Formula & Space group & System & Method & Remark & Result \\
\hline
YAlC & Cmcm & (110) surface, 9.7 Å film & HISS & - & work function φ 3.15 eV \\
RbAlO$_{2}$ & I$\bar{4}$2d, #122 & - & HSE12s & - & theoretical E$_{g}$ (direct) 5.915 eV \\
Pd$_{3}$Zn$_{2}$Al$_{2}$ & R$\bar{3}$m, #166 & (0001)-oriented surface, 13.6 Å thick film & LDA & - & mean density of states in a window of roughly ±0.2 eV centred on E$_{F}$ 0.345 states/eV per atom \\
Ba$_{4}$As & I4/m, #87 & neutral missing As atom ($\mathrm{v_{As}}$), 25-atom simulation cell & HSE06 & - & mean density of states in a window of roughly ±0.4 eV centred on E$_{F}$ 0.900 states/eV per atom \\
Sc6Sn2O & Fm-3m & - & MS-PBEl & doubtful: it includes the strain energy of another functional's geometry & ΔH$_{f}$ -1.02 eV per atom \\
PtNi$_{3}$GeSi$_{3}$ & R3, #146 & - & r²SCAN & - & lattice parameter a 6.493 Å; c 8.163 Å \\
TaNbCN & P3m1, #156 & neutral missing Nb atom ($\mathrm{v_{Nb}}$) (site 3 of 3), 48-atom simulation cell & r²SCAN & - & average outward movement of the atoms coordinating the defect site 0.056 Å; maximum atomic displacement in the host lattice 0.090 Å \\
Mg3PtAu2 & P4/mmm & (110) surface, 9.0 Å film & WC & - & theoretical energy gap 0.00 eV \\